Calculated properties

We ran PBEsol on HSE06 geometries on C on Si's site next to interstitial N in diamond cubic Si in Fd-3m (charge 0, spin 1/2, about C1 symmetry, nucleus: Si with 1 N at 1.73 Å, 1 C at 1.91 Å and 1 Si at 2.37 Å, with the most spin) and found that its net unpaired spin inside the atomic Voronoi polyhedron is 0.305 electrons.